First-principles data

Q: What does r²SCAN give for the point defect As_S (next to 3 Cr and 1 Ni) in Cr4NiGaS8 in I-4m2 (1 in 16) (remark: doubtful)?
A: The DOS near EF (about ±0.4 eV) is 0.259 states/eV per atom, the spin polarization near the Fermi level is 76.47 %, the total spin moment ms of the cell is 20.85 μB and the largest single-site spin moment (m_max) is 3.005 μB.

Q: What does vdW-DF3-opt2 give for SrRh5P2 in Immm?
A: The DOS near EF (about ±0.4 eV) is 0.616 states/eV per atom.

Task: estimate the HSE result for the neutral point defect Ru_P in YbRu2P2 in I4/mmm (25-atom cell).
Answer: DOS near EF (about ±0.4 eV) 0.454 states/eV per atom

Task: estimate the AM05 result for Ba2Pt3AgSn4 in P-4m2.
Answer: DOS near EF (about ±0.4 eV) 0.503 states/eV per atom